{"formula": "O vacancy close to the GaAs(110)/HfO2 interface", "case": "4.2 Å deep in a-HfO2 from interface 1 (top (110) surface of GaAs), 4-fold Hf-coordinated site", "xc": "DFT (r2SCAN)", "remark": "one site in one model; shallow levels aren't counted; the defect moves or rebonds away from this site; a lower structure may be missing", "charge state with the lowest formation energy at every Fermi level in the GaAs gap [e]": 2}